Crystal	Space group	System	Theory	Remark	Result
rhombohedral Na₄MnSn₃S₈	R-3m, #166	-	r²SCAN	-	net spin moment 0.0 μ_B/atom
orthorhombic TaNi₄B₂	Cmmm, #65	-	r²SCAN	metallic, and in good metals electrons carry most of the heat	Pugh ratio (K/G) 2.04; compressional wave velocity 6.47 km s⁻¹; v_t 3.53 km s⁻¹; mean acoustic wave velocity 3.94 km s⁻¹; T_Debye 547 K; minimum lattice thermal conductivity κ_min 1.6 W m-1 K-1
hexagonal Zr₃Pd₂In₃	P-62m, #189	-	r²SCAN	-	average volume of zirconium atoms by Bader partitioning 15.4 Å^3; average volume of palladium atoms by Bader partitioning 22.4 Å^3; average volume of indium atoms by Bader partitioning 24.3 Å^3
Mg7InGa5	Imm2	-	r²SCAN	-	PDOS(E_F) of indium 5s orbitals per eV per atom of In 0.13; PDOS(E_F) of indium 5p orbitals per eV per atom of In 0.43; PDOS(E_F) of gallium 4s orbitals per eV per atom of Ga 0.11; PDOS(E_F) of gallium 4p orbitals per eV per atom of Ga 0.40
trigonal LiCdSbF₆	P312, #149	-	r²SCAN	-	computed minimum direct band gap with spin-orbit coupling 3.79 eV
rhombohedral KBiTe₂	R-3m, #166	-	r2SCAN+rVV10 shifted to the HSE06 gap	-	zero-frequency electronic refractive index 3.33; ε_inf 11.1; refractive index n (λ = 589 nm) 4.74; long-wavelength birefringence 0.428; double refraction for 589 nm light 1.377; E_onset (direct absorption, α = 1/μm) 1.90 eV
orthorhombic TiIr	Cmcm, #63	193Ir Mössbauer effect	r²SCAN	-	isomer shift at Ir nuclei with respect to a metallic Ir absorber 1.26 mm/s
triclinic CuWO4	P-1	-	r²SCAN	-	hole mass 14° off the c-axis 3.7 m_e; hole effective mass at 25° from the normal to the bc plane 7.9 m_e; hole effective mass m_h* at 23° from the b* axis 21 m_e
hexagonal Fe₃Ge₂	P-6m2, #187	-	r²SCAN	-	worst-axis resistivity scaling figure of merit ρ_0 × λ 18.9 ×10⁻¹⁶ Ω m²; spin polarization of the current 62 %
rhombohedral Ca₆Mg₇	R-3m, #166	-	r²SCAN	-	absorption cross section per unit volume of a small sphere in water from 400 to 700 nm 44 μm²/μm³; absorption cross section per unit volume of a small sphere in water from 700 to 1350 nm 2.5 μm²/μm³
orthorhombic Ca₃Au₇Si₄	Imm2, #44	-	r²SCAN	-	N(E_F) 0.32 per eV per atom
orthorhombic Mg₆InGa₆	Immm, #71	-	r²SCAN	-	n(In 5s) per atom summed over filled states 1.7; mean energy of the filled indium 5s states measured from the Fermi level -4.42 eV; n(In 5p) per atom summed over filled states 1.9; mean energy of the filled indium 5p states measured from the Fermi level -2.93 eV; n(Ga 4s) per atom summed over filled states 1.4; mean energy of the filled gallium 4s states measured from the Fermi level -6.02 eV